Simulation summary

Crystal, System, Functional, Remark, Number of s electrons gained within the atom's sphere on introducing the defect
melt-quenched amorphous InGaZnO₄ (quench rate 270 K/ps), "In atom (with a share of the trapped electrons; neighbours O at 2.11, 2.18, 2.19, 2.44 and 2.58 Å; nearest metal Ga at 2.72 Å; 1.71 Å from the defect) at an O vacancy (charge 0; the missing O was bonded to 2 In and 1 Ga; nearest metals Ga at 1.6 Å, In at 1.7 Å, In at 2.5 Å, In at 3.5 Å and In at 3.5 Å)", r2SCAN, a learned potential made the glass, 0.09